Calculated properties

amorphous indium zinc oxide with an atomic In:Zn ratio of 1:2, metal with a share of the trapped electrons at interstitial H (charge -1; with two electrons trapped on metals) / LAK on r2SCAN geometries (remark: such values missed their lab check, which had only other elements; a learned potential made the glass; most sites may ionize in a larger cell; most sites include a lasting rearrangement of the glass; most sites are probably less stable than at charge +1) / unsigned ¹¹⁵In QCC (C_Q), avg. of the 4 sites with In–O CN of 5 149 MHz